First-principles data

Formula; Space group; Case; Method; Remark; Result
ZnInGaO4 (IGZO); R3m; tantalum-for-gallium substitution; hybrid DFT (HSE06); -; "nearest-neighbour Ta–O distance, charge state +2 1.88 Å; Ta off-site displacement, q = +2 0.01 Å"
wurtzite-type AlN with boron substituted on 4.17% and yttrium on 4.17% of the cation sites; -; stress-free, one quasi-random Al44B2Y2N48 cell, single domain; DFT-PBEsol; not checked against measurements; "stiffness matrix element C11 356 GPa; stiffness matrix element C12 137 GPa; stiffness matrix element C13 114 GPa; stiffness matrix element C33 338 GPa; stiffness matrix element C44 104 GPa"